Sr-doped wurtzite ZnO with Sr on 4.17% of cation sites, stress-free, one quasi-random Zn46Sr2O48 cell
functional: DFT-PBEsol
remark: not checked against measurements
electromechanical coupling coefficient k_t²: 7.8 %

F-decorated Si dangling bond with one back bond each to Ge, O and Si near the interface of the HfO$_2$/SiO$_2$ stack with Si$_{0.5}$Ge$_{0.5}$(001) coherently strained to Si, 0.6 Å into the Si0.5Ge0.5 from interface 1, the upper (001) face of Si0.5Ge0.5 against SiO2
functional: HISS
remark: one site in one model; the site was built around H, so may be tight; a lower structure may be missing; not checked against measurements
energy released on binding a free F atom, with the defect in charge state 0 both before and after: 6.11 eV
F binding energy E$_b$ (free-atom reference, E$_F$ at the Si$_{0.5}$Ge$_{0.5}$ VBM, positive = bound): 6.06 eV
E$_{bind}$(F) (isolated-atom reference, exothermic positive, E$_F$ at midgap of Si$_{0.5}$Ge$_{0.5}$): 6.11 eV
binding energy with respect to free atomic fluorine for a Fermi level at the Si$_{0.5}$Ge$_{0.5}$ conduction-band edge (positive means favourable): 6.11 eV

ZrF4 (P21/c)
functional: r2SCAN+rVV10//rev-vdW-DF2
remark: not checked against measurements
Δ$_f$H at T = 298 K, harmonic, referenced to Zr(s) + F$_2$(g) at p(F$_2$) = 1 bar: -4.082 eV per atom

indium monophosphide (InP) (F-43m, cubic), ordered alloy with Ga substituting for 1 of 4 In atoms, neutral In3GaP4 cell of symmetry P-43m, in shear on (111) along [11-2], other stresses relaxed
functional: DFT-r2SCAN
strain perpendicular to the slip plane at a shear strain of 1.4%: 0.0 %
strain perpendicular to the slip plane at a shear strain of 3.5%: 0.0 %
strain perpendicular to the slip plane at a shear strain of 7%: 0.0 %
strain perpendicular to the slip plane at a shear strain of 10.5%: 0.0 %
strain perpendicular to the slip plane at a shear strain of 14%: 0.0 %
strain perpendicular to the slip plane at a shear strain of 17.5%: -0.1 %

bare β-Ga2O3(010), ligand transfer O* + CCl4 → O-CCl3* + Cl*, which hands Cl to a top Ga atom (originally bonded to 3 O), 1.37 nm² cell
functional: r2SCAN+rVV10
remark: not checked against measurements; the surface is metastable, as it has a lower form
E$_{ads}$ before reaction (negative = bound): -0.92 eV
reaction energy relative to the separated reactants: -2.99 eV

dysprosium-doped HfO$_2$, monoclinic P21/c polymorph, 12.5% cation-site substitution, 3.12% of O sites vacant as compensation, stress-free, one quasi-random Hf28Dy4O62 cell
functional: HSE06 on r2SCAN+rVV10 geometries
remark: not checked against measurements; 4f levels left out
calculated band gap (counting any defect levels): 5.30 eV

the gas-phase dissociation Ir(NH2)⁺ → Ir⁺ + NH2
functional: ωB97M-V//ωB97X-D3(BJ)
remark: not checked against measurements; a ground state's spin is unsure
D(0 K): 3.93 eV

Cr adatom on a freestanding 2H-MoTe$_2$ monolayer
functional: dielectric-dependent range-separated hybrid r2SCAN
remark: the same atoms are lower as another defect; such values missed their lab check
transition level ε(0/+1) measured from the VBM: 0.98 eV
donor ionization energy (0/+1): 0.93 eV
Fermi-level position of the +1/0 charge-state transition, with the vacuum level as zero: -4.42 eV

adsorbate-free (100) surface of Si$_{0.5}$Ge$_{0.5}$ with p(2×2)-ordered tilted dimers, surface Ge atom (bonded to 3 Si; level with the surface's top heavy atom)
functional: r2SCAN+rVV10
remark: one random arrangement of the alloy
min. Ge-Si bond distance: 2.44 Å
distance from Ge to its farthest bonded Si neighbor: 2.50 Å

Si(100)-(2×1), with one Br on each dimer atom, one impact of a neutral 50 eV Ar atom, incident at 75° from the normal, on a line that passes 1.68 Å from Br 2.1 Å above the top and 0.29 Å from Br 2.1 Å above the top, slab at 0 K, depths below the host's highest atom, negative above it
functional: r2SCAN molecular dynamics
remark: one trajectory, not a mean
kinetic energy of the substrate at t = 0.8 fs: 0.00 eV
kinetic energy of the substrate at t = 5 fs: 0.00 eV
kinetic energy of the substrate at t = 9.2 fs: 0.00 eV
kinetic energy of the substrate at t = 13.4 fs: 0.00 eV
kinetic energy of the substrate at t = 17.6 fs: 0.00 eV
kinetic energy of the substrate at t = 21.7 fs: 0.00 eV

α-cristobalite SiO2(101) with 4.9 single silanols per nm², etch step (*O)3SiF + HF(g) + MeOH(g) → (*O)2SiF2 + *OH + CH3OH(g) (HF breaking the Si-O back bond, with MeOH as the proton's relay), 1.63 nm² cell
functional: HSE06-D3(BJ)//r2SCAN+rVV10 with a CCSD(T) cluster correction
remark: not checked against measurements; a better way to the gas may need less
desorption energy of the gas-phase product: 0.59 eV

amorphous Si$_3$N$_4$ (NH$_2$: 4.3 nm⁻², NH: 4.3 nm⁻²), surface N atom (bonded to 2 H and 2 Si; donating an H bond to O; 1.0 Å below the adsorbate-free surface's top heavy atom) beside reacted hexafluoroacetylacetone (enol) (split into C5HF6O2 (with no bond to the surface) and H (on N)), coverage 0.86 per nm²
functional: PBEsol ΔSCF on r2SCAN+rVV10 geometries
remark: its lab check passed, but had no case like this; one small patch, and a learned potential made the glass; the surface is metastable, as it has a lower form; other products may be lower
E$_B$(N 1s) (adsorbate-free surface E$_{vac}$ = 0, calibrated to one experimental line): 403.25 eV
N 1s core-level shift with respect to the substrate line: 2.08 eV

product adduct of the vapor-phase abstraction step RhF$_6$ + CH$_3$ → RhF$_5$ + CH$_3$F, triplet
functional: PBE0-D3(BJ)//ωB97X-D3(BJ)
remark: not checked against measurements
H$_{rel}$ (298 K, separated reactants as zero): -357.6 kJ/mol

Si vacancy (V_Si) near the interface of SiO$_2$ with the polar basal faces of 4H-SiC, 5.8 Å into the 4H-SiC from interface 1, the Si face, (0001), of 4H-SiC against SiO2, at a site bonded to 4 C
functional: DFT-r2SCAN
remark: one site in one model; the defect moves or rebonds away from this site; the same calculation in HSE06 missed its lab check
ε(+2/+1) − E$_{VBM}$, 4H-SiC: 0.96 eV
ε(+1/0) − E$_{VBM}$, 4H-SiC: 1.59 eV
ε(0/-2) − E$_{VBM}$, 4H-SiC: 1.89 eV

clean amorphous InGaZnO$_4$ surface, surface O atom (bonded to 2 Ga, and to Ti of the adsorbate; 0.2 Å below the adsorbate-free surface's top heavy atom) beside intact adsorbed Ti(NMe2)4, coverage 0.86 per nm²
functional: HSE06 ΔSCF on r2SCAN+rVV10 geometries
remark: its lab check passed, but had no case like this; one small patch, and a learned potential made the glass; at best metastable, as a reacted form is lower
E$_B$(O 1s) (adsorbate-free surface E$_{vac}$ = 0, calibrated to one experimental line): 535.94 eV
O 1s core-level shift with respect to the substrate line: -0.10 eV

reaction Ti(N(CH3)2)3* → Ti(N(CH3)2)2* + N(CH3)2* on Al-terminated γ-TiAl(110)
functional: RPBE//rev-vdW-DF2
remark: may include the slab's own magnetism; the program warned about an electronic state
E$_a$ from the adsorbed reactant: 1.06 eV

Ni (single atom) / free-standing pristine 1L 1T-ZrS$_2$, at the transition state for passing through
functional: r2SCAN+rVV10
magnitude of z relative to the sheet midplane: 0.35 Å
atoms-in-molecules (AIM) charge on Ni: 0.07 e
local magnetic moment on the Ni atom from Hirshfeld partitioning: 0.00 Bohr magnetons
total spin moment M$_{tot}$: 0 Bohr magnetons
distance of closest approach between Ni and S atoms: 2.12 Å
distance of closest approach between Ni and Zr atoms: 2.42 Å

NH2 adsorbed on bare RuAl(110), coverage 1.00 per nm², intact
functional: RPBE
shortest N-Ru bond length between adsorbate and surface: 2.12 Å

4H-SiC (P63mc), B on Si's site, on the hexagonal site of Si, net spin 1 μB at charge 0 and 0 μB at charge -1
functional: DD-r2SCAN + one-dimensional multiphonon theory with HSE06 coupling
remark: such values missed their lab check badly, and real capture can be far faster
electron-capture cross section of the 0 charge state at 300 K, direct multiphonon process: 4.2e-24 cm²

the reaction CH2CH* + O* → CH2C* + OH* on Mo(111)
functional: harmonic transition-state theory on RPBE//rev-vdW-DF2
common logarithm of the rate constant of the forward reaction in s⁻¹ per site, at 200 °C and unit coverages: 5.7
common logarithm of the rate constant of the forward reaction in s⁻¹ per site, at 300 °C and unit coverages: 7.0
common logarithm of the rate constant of the forward reaction in s⁻¹ per site, at 400 °C and unit coverages: 8.0
log10 of the backward rate constant in site⁻¹ s⁻¹ at 300 °C and unit coverages: 6.6

the aqueous cleavage of the Zn-O bond of Zn(OH)(H2O)2-OSn(OH)3 (a cluster model of an oxide of In, Ga, Zn or Sn, such as IGZO or ITO) by HF with H3O⁺, 3 further explicit waters, etchant at 1 mol/L, its parts already together, a path on which the metal first binds the new group
functional: r2SCAN-D4/SMD//B3LYP-D4
remark: this method missed its lab check; no saddle was found, so a constrained structure stands in for it; includes the metal's uptake of water; the metal may hold too few waters; forms with a further bridge, which can be much lower, were left out
free energy at 25 °C of the third activated complex (cleavage of the Zn-O bond) with the separated reactants taken as zero: -109.2 kJ/mol

HF/H$_3$O⁺ pathway for Si–O cleavage of the SiO_xN_y model cluster SiF$_3$-OSi(NH$_2$)$_3$ in water, 3 further explicit waters, etchant at 1 mol/L, its parts already together, associative path
functional: LC-ωPBE-D3(BJ)/SMD//B3LYP-D4
remark: this method missed its lab check
Gibbs free energy of association of the separated reactants into the reactant complex at 25 °C: -20.8 kJ/mol
ΔG$_{TS1}$ referenced to the separate reactants (Si–F bond making and H transfer, T = 25 °C): -13.4 kJ/mol
ΔG of the first intermediate (adduct) vs. separated reactants at 25 °C: -64.9 kJ/mol
ΔG‡(TS2) with respect to the separated reactants for Si–O bond formation at 25 °C: -40.0 kJ/mol
G$_{rel}$ of intermediate 2 (adduct, 25 °C, reference: reactants at infinite separation): -74.7 kJ/mol
G(INT3, adduct) − G(separated reactants) at 25 °C: -44.8 kJ/mol

amorphous 2:1:2 indium-gallium-zinc oxide, O atom (neighbours Ga at 1.91 Å (which has 5 O), In at 2.04 Å (5 O), In at 2.19 Å (6 O); 3.23 Å from the defect) at an O vacancy holding one H (charge -1; as H on metal; the missing O was bonded to 3 In; nearest metals In at 2.1 Å, In at 2.1 Å, In at 2.2 Å, Ga at 3.3 Å and In at 3.3 Å)
functional: DFT-r2SCAN
remark: not checked against measurements; a learned potential made the glass; metals trap two of the electrons, and in HSE06 such forms are almost never as stable as charge +1; without the cell's charged background, about 0.2 eV higher per unit of positive charge; with the core hole its sign may differ
initial-state O 1s core-level binding energy shift relative to the O average in the defect-free film: -0.84 eV
initial-state O 1s core-level binding energy shift relative to the same atom in the defect-free structure: -0.75 eV

bare monoclinic HfO2(001), ordered monolayer of the phosphonic acid C4H11O3P (R-PO(OH)2 → RPO3H* + H*, R = butyl, H* on a surface anion), 3.79 molecules per nm², 1 per cell
functional: rev-vdW-DF2
remark: this kind of calculation missed its lab check; such tilts were far too large; includes a rearrangement of the surface
tilt angle of the tails relative to the surface normal: 47 °